First-principles data

DFT (r2SCAN) gives PtSe (P42/mmc) (at 600 K) a lattice thermal conductivity κ_L of 17 W/mK, a phonon thermal conductivity of the isotopically pure crystal of 17 W/mK, a lattice thermal conductivity at a grain size of 100 nm of 9.3 W/mK, a thermal diffusivity due to phonons of 9.2 mm²/s, a C_V/V of 1.88 MJ/(m³ K) and an anharmonic phonon linewidth as a percentage of phonon frequency (weighted by heat capacity) of 0.79.

r²SCAN+U predicts that NiSnO3 (R-3, rhombohedral) (calculated at 300 K) has a κ_L along a of 14 W/mK, a phonon thermal conductivity along b of 14 W/mK and a κ_lat (c axis) of 15 W/mK.

DFT (r2SCAN) gives La2GeS5 (P21/c, monoclinic) (calculated at 300 K) a lattice thermal conductivity κ_L of 1.6 W/mK, a phonon thermal conductivity of the isotopically pure crystal of 1.6 W/mK, a lattice thermal conductivity at a grain size of 100 nm of 1.1 W/mK, a thermal diffusivity due to phonons of 1.0 mm²/s, a C_V/V of 1.58 MJ/(m³ K) and an anharmonic phonon linewidth as a percentage of phonon frequency (weighted by heat capacity) of 2.1.

DFT (r2SCAN) gives TmCuB5O10 (Ibam, orthorhombic) (calculated at 300 K) a κ_L along a of 2.9 W/mK, a phonon thermal conductivity along b of 4.9 W/mK and a κ_lat (c axis) of 8.4 W/mK.

DFT (r2SCAN) gives Gd5Y3O12 (I212121, orthorhombic) (calculated at 300 K) a lattice thermal conductivity κ_L of 9.8 W/mK, a phonon thermal conductivity of the isotopically pure crystal of 9.8 W/mK, a lattice thermal conductivity at a grain size of 100 nm of 4.5 W/mK, a thermal diffusivity due to phonons of 4.4 mm²/s, a C_V/V of 2.22 MJ/(m³ K) and an anharmonic phonon linewidth as a percentage of phonon frequency (weighted by heat capacity) of 1.5.

DFT (r2SCAN) gives CuScS2 (P3m1, trigonal) (calculated at 600 K) a κ_L along a of 2.3 W/mK, a phonon thermal conductivity along b of 2.3 W/mK and a κ_lat (c axis) of 1.6 W/mK.

DFT (r2SCAN) predicts that EuMoO4F (P21/c, monoclinic) (calculated at 300 K) has a lattice thermal conductivity κ_L of 2.2 W/mK, a phonon thermal conductivity of the isotopically pure crystal of 2.2 W/mK, a lattice thermal conductivity at a grain size of 100 nm of 1.7 W/mK, a thermal diffusivity due to phonons of 1.0 mm²/s, a C_V/V of 2.21 MJ/(m³ K) and an anharmonic phonon linewidth as a percentage of phonon frequency (weighted by heat capacity) of 3.2.

Experimentally, ZnO (P63mc) has a thermal conductivity of 0.6 W/(cm K). DFT (r2SCAN) predicts that ZnO (calculated at 300 K) has a lattice thermal conductivity κ_L of 49 W/mK, a phonon thermal conductivity of the isotopically pure crystal of 54 W/mK, a lattice thermal conductivity at a grain size of 100 nm of 22 W/mK, a thermal diffusivity due to phonons of 17 mm²/s, a C_V/V of 2.81 MJ/(m³ K) and an anharmonic phonon linewidth as a percentage of phonon frequency (weighted by heat capacity) of 0.77.

DFT (r2SCAN) predicts that La2ReO5 (I4/m) (at 300 K) has a κ_L along a of 6.0 W/mK, a phonon thermal conductivity along b of 6.0 W/mK and a κ_lat (c axis) of 6.2 W/mK.

r²SCAN+U predicts that BaSr7MnTi7O24 (R3m, rhombohedral) (calculated at 300 K) has a lattice thermal conductivity κ_L of 5.1 W/mK, a phonon thermal conductivity of the isotopically pure crystal of 5.1 W/mK, a lattice thermal conductivity at a grain size of 100 nm of 4.9 W/mK, a thermal diffusivity due to phonons of 1.8 mm²/s, a C_V/V of 2.78 MJ/(m³ K) and an anharmonic phonon linewidth as a percentage of phonon frequency (weighted by heat capacity) of 4.3.

DFT (r2SCAN) gives La3YSc4O12 (Pm, monoclinic) (calculated at 600 K) a κ_L along a of 2.2 W/mK, a phonon thermal conductivity along b of 2.2 W/mK and a κ_lat (c axis) of 2.0 W/mK.

DFT (r2SCAN) predicts that SbO(PO4) (C2/c) (at 600 K) has a κ_L along a of 2.7 W/mK, a phonon thermal conductivity along b of 2.4 W/mK and a κ_lat (c axis) of 3.6 W/mK.